| crystal | space group | case | theory | result | experiment |
|---|---|---|---|---|---|
| Hf2TiMo9 | Immm | - | DFT-r2SCAN | D(E) averaged from about 0.4 eV below to about 0.4 eV above E_F 0.649 states/eV per atom; G_H 84.15 GPa; VRH Young's modulus 223.6 GPa; excess enthalpy over a mechanical mixture of Immm TiMo3 and Immm HfMo3 5.201 meV per atom; Poisson's ratio ν_H in the Hill approximation 0.329; aggregate compressional wave velocity V_P 5.548 km s⁻¹ | - |
| Cu3Au-type Pt3Sn | - | - | optB88-vdW | D(E) averaged from about 0.4 eV below to about 0.4 eV above E_F 0.350 states/eV per atom | - |
| TaGe | P213 | As dopant on a Ge site (As_{Ge}), 1 in every 16 substituted | DFT-r2SCAN | D(E) averaged from about 0.4 eV below to about 0.4 eV above E_F 0.322 states/eV per atom | - |
| Ta2Pd9Zn | P4/mmm | W dopant on a Ta site (W_{Ta}), 1 in every 8 substituted | optB88-vdW | D(E) averaged from about 0.4 eV below to about 0.4 eV above E_F 0.548 states/eV per atom | - |
| Ag2Zn3Al2 | C2/m | neutral B interstitial, 28-atom cell | DFT-HSE06 | D(E) averaged from about 0.4 eV below to about 0.4 eV above E_F 0.266 states/eV per atom | - |
| Ba2YSnO6 | Fm-3m | F dopant on an O site (F_{O}), 1 in every 18 substituted | DFT-r2SCAN | D(E) averaged from about 0.4 eV below to about 0.4 eV above E_F 0.674 states/eV per atom | - |
| TaNbSn | I4mm | neutral Nb-on-Ta antisite, 27-atom cell | DFT-r2SCAN | D(E) averaged from about 0.4 eV below to about 0.4 eV above E_F 0.462 states/eV per atom | - |
| Y6BiSe5 | C2/m | - | r2SCAN+SOC | D(E) averaged from about 0.4 eV below to about 0.4 eV above E_F 0.449 states/eV per atom | - |
| PdNi3Se6 | R3 | neutral Ni vacancy (site 2 of 3), 30-atom cell | r2SCAN+rVV10 | D(E) averaged from about 0.4 eV below to about 0.4 eV above E_F 0.561 states/eV per atom | - |
| Y2BiTe | R-3m | I dopant on a Te site (I_{Te}), 1 in every 7 substituted | r2SCAN+rVV10 | D(E) averaged from about 0.4 eV below to about 0.4 eV above E_F 0.442 states/eV per atom | - |
| Sn4As3S | Cmmm | - | DFT (LDA) | D(E) averaged from about 0.4 eV below to about 0.4 eV above E_F 0.433 states/eV per atom | - |
| VMoN2 | P-6m2 | - | DFT-r2SCAN | D(E) averaged from about 0.4 eV below to about 0.4 eV above E_F 0.449 states/eV per atom | - |
| rock salt NpAs | - | - | DFT-PBEsol | D(E) averaged from about 0.4 eV below to about 0.4 eV above E_F 3.145 states/eV per atom; spin polarisation of the electronic states near the Fermi level 90.16 %; maximum atom-resolved spin moment 3.376 μ_B | ordered moment 2.5 μB (NaCl type, single crystal, for Np, field-induced ferromagnetic state at 50 kOe, neutron diffraction) |
| Pt5Zn3 | Cmmm | Hg dopant on a Zn site (Hg_{Zn}) (next to 8 Pt and 4 Zn), 8.33% Hg doping | DFT-PBEsol | D(E) averaged from about 0.4 eV below to about 0.4 eV above E_F 0.530 states/eV per atom | - |
| γ-CuTi-type TiAg | - | - | r2SCAN+SOC | D(E) averaged from about 0.4 eV below to about 0.4 eV above E_F 0.514 states/eV per atom | - |
| IrCo3Ag3Cu | P-4m2 | - | SOGGA | D(E) averaged from about 0.4 eV below to about 0.4 eV above E_F 1.053 states/eV per atom; spin polarisation of the electronic states near the Fermi level -63.18 %; maximum atom-resolved spin moment 1.807 μ_B | - |
| Ta3NiS6 | P6322 | neutral Ta vacancy (V_{Ta}) (site 1 of 2), 40 atoms/cell | DFT-r2SCAN | D(E) averaged from about 0.4 eV below to about 0.4 eV above E_F 0.324 states/eV per atom; spin polarisation of the electronic states near the Fermi level 5.07 %; M_tot per cell 6.415 μ_B; maximum atom-resolved spin moment 1.187 μ_B | - |
| RuIrNi2Al4 | R-3m | In substituting for Ir, 1 in 4 | DFT-r2SCAN | D(E) averaged from about 0.4 eV below to about 0.4 eV above E_F 0.458 states/eV per atom | - |
| VMo3Ge5Si3 | Pm | - | DFT (LDA) | D(E) averaged from about 0.4 eV below to about 0.4 eV above E_F 0.267 states/eV per atom | - |
| rock salt InSe | Fm-3m | - | PBEsol+SOC | D(E) averaged from about 0.4 eV below to about 0.4 eV above E_F 0.461 states/eV per atom | - |
| Hf4Mn | I4/m | neutral Hf vacancy (V_{Hf}), 25 atoms/cell | MS0 | D(E) averaged from about 0.4 eV below to about 0.4 eV above E_F 0.881 states/eV per atom | - |
| InSb-IV | Cmcm | - | WC | D(E) averaged from about 0.4 eV below to about 0.4 eV above E_F 0.383 states/eV per atom | - |
| ZrNi4Cu | F-43m | Pt dopant on a Ni site (Pt_{Ni}), 1 in every 16 substituted | DFT-HSE06 | D(E) averaged from about 0.4 eV below to about 0.4 eV above E_F 0.397 states/eV per atom | - |
| NbVAl6 | P4/mmm | W dopant on a vanadium site (W_{V}), 1 in every 4 substituted | r2SCAN+SOC | D(E) averaged from about 0.4 eV below to about 0.4 eV above E_F 0.180 states/eV per atom | - |
| Mg2HfZrRh4 | P4/mmm | Y dopant on a Hf site (Y_{Hf}), 1 in every 4 substituted | DFT-r2SCAN | D(E) averaged from about 0.4 eV below to about 0.4 eV above E_F 0.256 states/eV per atom | - |
| Cr3Si-type Nb3Al | - | Li dopant on an Al site (Li_{Al}), 12.5% Li doping | OFR2 | D(E) averaged from about 0.4 eV below to about 0.4 eV above E_F 1.267 states/eV per atom | - |
| Zr2MoSi6 | C222 | - | DFT-r2SCAN | D(E) averaged from about 0.4 eV below to about 0.4 eV above E_F 0.264 states/eV per atom | - |
| Cr8Ru | I4/mmm | - | DFT-HSE06 | D(E) averaged from about 0.4 eV below to about 0.4 eV above E_F 0.574 states/eV per atom | - |
| Hf2VC3 | P-3m1 | B dopant on a C site (B_{C}) (next to 3 Hf and 3 V), 1 in every 12 substituted | LAK | D(E) averaged from about 0.4 eV below to about 0.4 eV above E_F 0.301 states/eV per atom | - |
| YNi4In | F-43m | neutral Ni vacancy (V_{Ni}), 24 atoms/cell | DFT-HSE06 | D(E) averaged from about 0.4 eV below to about 0.4 eV above E_F 0.476 states/eV per atom | - |
| La2Ni2FeRuAl4 | P-4m2 | - | DFT-PBEsol | D(E) averaged from about 0.4 eV below to about 0.4 eV above E_F 0.880 states/eV per atom; spin polarisation of the electronic states near the Fermi level -23.09 %; maximum atom-resolved spin moment 1.588 μ_B; excess enthalpy over a mechanical mixture of P4/nmm LaNiRuAl2 and P4/nmm LaNiFeAl2 3.693 meV per atom | - |
| In4Sn5 | I4/mmm | neutral Sn vacancy (V_{Sn}) (next to 8 In and 4 Sn), 27 atoms/cell | BEEF-vdW | D(E) averaged from about 0.4 eV below to about 0.4 eV above E_F 0.496 states/eV per atom | - |